1. W₃S₅Te, neutral vacancy on the W sublattice (VW) (next to 5 S and 1 Te) in a sheet, 27-atom cell: PBE (remark: doubtful) ionization energy 4.8 eV
2. manganese chromite (MnCr₂O₄) in I4₁md, tetragonal, neutral Cr-on-Mn antisite defect (CrMn), 28-atom cell: PBEsol net spin moment of the cell 1.001 μB, largest spin moment on one atom 4.211 μB